| Crystal | Symmetry | System | Theory | Remark | Highest phonon wavenumber at q = 0 (without LO–TO splitting) [cm^-1] |
|---|---|---|---|---|---|
| monoclinic Ru$_3$Fe | C2/m, #12 | - | DFT (r2SCAN) | not the ground state; without LO-TO splitting | 225 |
| orthorhombic MnCr$_2$ | Cmcm, #63 | - | MEAM (force field) | without LO-TO splitting | 246 |
| SrPb3O4 | I4mm | - | DFT (PBEsol) | doubtful: it relaxed to a cell whose proportions differ from the given one's by over 8%; without LO-TO splitting | 464 |
| GePbC3 | R-3m | - | rev-vdW-DF2 | without LO-TO splitting | 1060 |
| cubic CuAg$_3$ | Pm$\bar{3}$m, #221 | - | PET-OMAD-S (machine-learned potential) | without LO-TO splitting | 192 |
| rhombohedral SnSc$_2$MgO$_6$ | R3, #146 | - | DFT (r2SCAN) | without LO-TO splitting | 650 |
| tetragonal PtNiCu$_2$ | P4/mmm, #123 | on the lattice of Cu2NiCo | hybrid DFT (HSE06) | doubtful; without LO-TO splitting | 267 |
| AgScO2 | R-3m | - | DFT (PBEsol) | without LO-TO splitting | 562 |
| tetragonal Pt$_2$ScYMg | I$\bar{4}$m2, #119 | - | DFT (PBEsol) | without LO-TO splitting | 347 |
| orthorhombic CdBeSSe | Pmc2$_1$, #26 | - | DFT (PBEsol) | without LO-TO splitting | 574 |
| NdTeSe2O | P4/nmm | - | SevenNet-l3i5 (machine-learned potential) | without LO-TO splitting | 427 |
| K5AuBi2 | R-3m | - | DFT (r2SCAN) | without LO-TO splitting | 143 |
| orthorhombic MgCaSeS | Amm2, #38 | -1.2% uniaxial strain along [010] | DFT (PBEsol) | without LO-TO splitting | 349 |
| Mo2Si | I4/mcm | - | DFT-LDA | without LO-TO splitting | 495 |
| rhombohedral AlGaN$_2$ | R3m, #160 | - | hybrid DFT (HSE06) | without LO-TO splitting | 809 |
| orthorhombic SnTaHf$_2$ | Cmcm, #63 | - | MACE-MPA-0 (machine-learned potential) | without LO-TO splitting | 165 |
| chalcopyrite InAuTe$_2$ | - | - | DFT (r2SCAN) | without LO-TO splitting | 164 |
| orthorhombic Ni$_2$NbW$_6$Ta$_3$ | Immm, #71 | - | PET-OMat-S (machine-learned potential) | without LO-TO splitting | 247 |
| rhombohedral HgMg$_3$Se$_4$ | R$\bar{3}$m, #166 | - | DFT (r2SCAN) | without LO-TO splitting | 317 |
| MgScPt | Cmcm | -3% biaxial strain in the (001) plane | hybrid DFT (HSE06) | without LO-TO splitting | 369 |
| NbRh | P4/mmm | +0.8% biaxial strain in the (100) plane | SevenNet-l3i5 (machine-learned potential) | without LO-TO splitting | 158 |
| orthorhombic Ga$_2$LuN$_3$ | Imm2, #44 | on the lattice of LuAl2N3 | SevenNet-0+D3(BJ) (machine-learned potential) | without LO-TO splitting | 665 |
| hexagonal Ru$_3$Nb | P6$_3$/mmc, #194 | - | DFT (PBEsol) | without LO-TO splitting | 226 |
| HfNiZn2 | F-43m | - | DFT (PBEsol) | without LO-TO splitting | 208 |